β-Si₃N₄(101̄0) surface bearing 4.5 NH₂ and 4.5 NH per nm², with 6.0 HF per nm² adsorbed, simulation cell with a 1.32 nm² cross-section parallel to the surface; r2SCAN+rVV10; Q_Bader (mean, before modification) of surface Si that ends up bonded to 1 added F 3.21 e; average Bader charge on surface Si atoms with 1 added F, after surface modification 3.26 e; mean Si–N back-bond length before modification, for back bonds that stay intact, surface Si bonded to 1 of the added F 1.733 Å; average backbond length to N after the modification for surface Si bound to 1 of the added F (intact backbonds only) 1.713 Å
12.5 O per nm² adsorbed on Ge(100)-(2×1) with both atoms of every dimer singly capped by Cl, simulation cell with a 1.28 nm² cross-section parallel to the surface; r2SCAN+rVV10 (remark: a rebuilt layer, which a real surface needn't reach); Q_Bader (mean, before modification) of surface Ge that ends up bonded to 2 added O 0.17 e; average Bader charge on surface Ge atoms with 2 added O, after surface modification 1.44 e; ⟨d(Ge–Ge)⟩ of the intact back bonds before modification for surface Ge bonded to 2 of the added O atoms 2.459 Å; ⟨d(Ge–Ge)⟩ of the intact back bonds after modification for surface Ge bonded to 2 of the added O atoms 2.438 Å
initially bare GaAs(110), after adsorbing 4.4 O per nm², 1.35 nm² cell; r2SCAN+rVV10 (remark: a rebuilt layer, which a real surface needn't reach); Q_Bader (mean, before modification) of surface As that ends up bonded to 3 added O -0.63 e; average Bader charge on surface As atoms with 3 added O, after surface modification 1.78 e
initially bare diamond(100), with symmetric dimers (2×1), after adsorbing 11.9 HF per nm², 1.01 nm² cell; r2SCAN+rVV10 (remark: r2SCAN+rVV10's magnetism here may be an artefact); Q_Bader (mean, before modification) of surface C that ends up bonded to 1 added F -0.04 e; average Bader charge on surface C atoms with 1 added F, after surface modification 0.56 e; ⟨d(C–C)⟩ of the intact back bonds before modification for surface C bonded to 1 of the added F atoms 1.469 Å; ⟨d(C–C)⟩ of the intact back bonds after modification for surface C bonded to 1 of the added F atoms 1.559 Å
bare tetragonal SrTiO₃(001), SrO-ended, after 5.0 O per nm² were each replaced by 2 Br, simulation cell with a 1.21 nm² cross-section parallel to the surface; r2SCAN+rVV10 (remark: a rebuilt layer, which a real surface needn't reach); mean net Bader charge before modification, lifted surface Sr atoms bonded to 4 added Br atoms 1.61 e; final mean Bader charge on lifted surface Sr with 4 bonds to added Br 1.63 e
I adsorbed on clean Ru(101̄0), coverage 13.1 nm⁻², simulation cell with a 0.92 nm² cross-section parallel to the surface; r2SCAN+rVV10 (remark: a rebuilt layer, which a real surface needn't reach; its electronic state is in doubt; r2SCAN+rVV10's magnetism here may be an artefact); mean net Bader charge before modification, lifted surface Ru atoms bonded to 5 added I atoms -0.04 e; final mean Bader charge on lifted surface Ru with 5 bonds to added I 0.61 e
F-covered GaN(0001) having three F atoms for each four uppermost Ga, at an adsorbed HF coverage of 1.0 nm⁻², simulation cell with a 1.05 nm² cross-section parallel to the surface; r2SCAN+rVV10 (remark: the polar slab has an unscreened field); Q_Bader (mean, before modification) of surface F that ends up bonded to 1 added H -0.75 e; average Bader charge on surface F atoms with 1 added H, after surface modification -0.75 e
N adsorbed on clean Nb(110), coverage 9.8 nm⁻², simulation cell with a 0.92 nm² cross-section parallel to the surface; r2SCAN+rVV10 (remark: a rebuilt layer, which a real surface needn't reach); mean net Bader charge before modification, lifted surface Nb atoms bonded to 2 added N atoms -0.10 e; final mean Bader charge on lifted surface Nb with 2 bonds to added N 0.66 e; mean Nb–Nb back-bond length before modification (intact bonds, lifted surface Nb bonded to 2 added N) 2.838 Å; mean Nb–Nb back-bond length after modification (intact bonds, lifted surface Nb bound to 2 added N) 2.994 Å
initially clean (100) surface of ZrN after 4.8 N per nm² have each been replaced by 3 Cl, simulation cell with a 0.84 nm² cross-section parallel to the surface; r2SCAN+rVV10 (remark: a rebuilt layer, which a real surface needn't reach); Q_Bader (mean, before modification) of surface Zr that ends up bonded to 1 added Cl 1.91 e; average Bader charge on surface Zr atoms with 1 added Cl, after surface modification 1.98 e; mean Zr–N back-bond length before modification, for back bonds that stay intact, surface Zr bonded to 1 of the added Cl 2.289 Å; average backbond length to N after the modification for surface Zr bound to 1 of the added Cl (intact backbonds only) 2.273 Å